When CoPtCrO6 [C2/c] is calculated with r2SCAN+U, the absolute value of the nuclear quadrupole coupling constant of chromium is 14.0 MHz and the highest ν_NQR(Cr) is 7.02 MHz.
When Mg3RhIn4 [I4/mmm] is calculated with DFT-r2SCAN, the average Bader volume of Mg is 7.2 Å3, the average Bader volume of Rh is 24.1 Å3 and the average Bader volume of In is 29.2 Å3.
When Y2RhIr3 [R-3m] is calculated with DFT-r2SCAN, the maximum ρλ over the transport axes is 24.0 ×10⁻¹⁶ Ω m².
We ran r2SCAN+U on FeSb3(PO4)6 [R3] and found that its energy above the hull (EAH) is 0.0 meV atom⁻¹, its mass density is 3.69 g/cm3 and its E_form (SOC) is -2.154 eV per atom.